tetragonal Cu2CdGeSe4, substitutional Al impurity at the Ge site, 1 in 4 | DFT-PBEsol | energy of substitution: -1.25 eV
Zr2TiGeO8 (#21), substitutional Hf impurity at the Ti site, 1 in 4 | r2SCAN+D3(BJ) (remark: doubtful: it includes the strain energy of another functional's geometry) | energy of substitution: -1.36 eV
Mg3Cd3S4Te2 (#156), substitutional As impurity at the Te site (next to 3 Cd and 1 Mg), 1 in 8 | DFT (r2SCAN) | energy of substitution: 1.10 eV
stannite Cu2HgGeS4 (I-42m), Mn substituting for Cu, 1 in 8 | hybrid DFT (HSE06) (remark: doubtful: it includes the strain energy of another functional's geometry) | energy of substitution: -0.07 eV
Sr2CaLaIr (#123), substitutional Au impurity at the Ir site, 1 in 6 | r2SCAN+rVV10 (remark: doubtful: it includes the strain energy of another functional's geometry) | energy of substitution: -0.51 eV
Ta2NiAl3 (#166), substitutional Si impurity at the Al site, 1 in 12 | DFT-PBEsol | energy of substitution: -0.62 eV
Cu3AsS4 (I-42m), Fe substituting for Cu (site 1 of 2), 1 in 12 | r2SCAN+rVV10 | energy of substitution: 0.06 eV
CrN (#139), substitutional Ti impurity at the Cr site, 1 in 16 | r2SCAN+rVV10 | energy of substitution: -2.07 eV